First-principles data

alpha-alumina, point defect Nb_Al, charge +2; HSE; Nb–O distance to the 3 nearest O neighbors: 1.88 Å; Nb–O stretching force constant for the 3 nearest O neighbors: 18.5 eV/Å²; distance from Nb to each of its 4th through 6th closest O neighbors: 2.04 Å; bond-stretching force constant k between Nb and its 4th through 6th closest O atoms: 5.8 eV/Å²
rutile tin dioxide, point defect Nb_Sn, charge +1; r²SCAN; Nb–O distance to the 4 nearest O neighbors: 2.00 Å; Nb–O stretching force constant for the 4 nearest O neighbors: 6.4 eV/Å²; distance from Nb to each of its 5th through 6th closest O neighbors: 2.01 Å; bond-stretching force constant k between Nb and its 5th through 6th closest O atoms: 5.2 eV/Å²
B1 magnesium oxide, point defect Nb_Mg, charge +3; r²SCAN; Nb–O distance to the 6 nearest O neighbors: 1.99 Å; Nb–O stretching force constant for the 6 nearest O neighbors: 8.7 eV/Å²